Simulation summary

According to r2SCAN meta-GGA, orthorhombic Ca2Pd4In3 (space group Cmce) has a modulus of rigidity of 23 GPa and a Young's modulus of 64 GPa.
According to r2SCAN meta-GGA, tetragonal YZrPt6 (space group P4/mmm) has a modulus of rigidity of 90 GPa and a Young's modulus of 236 GPa.
At the r2SCAN meta-GGA level, monoclinic Ir3Sn5 (space group P21/c) shows a modulus of rigidity of 62 GPa and a Young's modulus of 158 GPa.
At the r2SCAN+rVV10 level, MgCdBe2Se4 (space group I-42m) shows a modulus of rigidity of 28 GPa and a Young's modulus of 73 GPa.
According to r2SCAN meta-GGA, BaSm2O4 (space group Pnma) has a modulus of rigidity of 56 GPa and a Young's modulus of 143 GPa.
At the r2SCAN meta-GGA level, monoclinic Sr2TaN3 (space group C2/c) shows a modulus of rigidity of 41 GPa and a Young's modulus of 104 GPa.
At the r2SCAN meta-GGA level, hexagonal YZnGa (space group P63/mmc) shows a modulus of rigidity of 62 GPa and a Young's modulus of 147 GPa.
According to r2SCAN meta-GGA, orthorhombic TmCoGe (space group Pnma) has a modulus of rigidity of 72 GPa and a Young's modulus of 175 GPa.
According to r2SCAN meta-GGA, tetragonal Cd4BeS5 (space group I-4) has a modulus of rigidity of 23 GPa and a Young's modulus of 62 GPa.
At the r2SCAN meta-GGA level, monoclinic Ca2P2Se6 (space group P21/c) shows a modulus of rigidity of 18 GPa and a Young's modulus of 45 GPa.
According to r2SCAN meta-GGA, tetragonal Re3Ni4 (space group I4/mmm) has a modulus of rigidity of 127 GPa and a Young's modulus of 333 GPa.
At the r2SCAN meta-GGA level, Rb3AgSi4 (space group Pmmn) shows a modulus of rigidity of 11 GPa and a Young's modulus of 28 GPa.
At the r2SCAN+rVV10 level, Ruddlesden-Popper strontium orthotitanate shows a modulus of rigidity of 84 GPa and a Young's modulus of 212 GPa.
At the r2SCAN meta-GGA level, cubic Sc4GeTe3 (space group Pm-3m) shows a modulus of rigidity of 43 GPa and a Young's modulus of 108 GPa.
At the r2SCAN meta-GGA level, Ti4WIr3 (space group I4/mmm) shows a modulus of rigidity of 84 GPa and a Young's modulus of 225 GPa.
According to r2SCAN+rVV10, orthorhombic KGe2N3 (space group Cmc21) has a modulus of rigidity of 88 GPa and a Young's modulus of 224 GPa.